Calculated properties

formula; system; functional; remark; anisotropic ¹⁹³Ir hyperfine constant b (A∥ = a + 2b) [MHz]
zinc-blende GaAs; iridium at the gallium position (Ir_Ga), charge +1, spin 1/2, about C3v symmetry, nucleus: Ir with 4 As at 2.38 to 2.40 Å, part of the defect and with the most spin; PBEsol on HSE06 geometries; "transition-metal guests' couplings missed their lab check; sensitive to the k-mesh; the orbital term is left out, and may be large; the isotropic part lacks core polarization"; 18.8
tetragonal SrTiO3; iridium at the titanium position (Ir_Ti), charge +1, spin 1, about C1 symmetry, nucleus: Ir with 6 O at 1.88 to 1.98 Å, part of the defect and with the most spin; DD-PBE0 on HSE06 geometries; "transition-metal guests' couplings missed their lab check; some of the distortion may be the host's own; the orbital term is left out, and may be large; the isotropic part lacks core polarization"; 10.1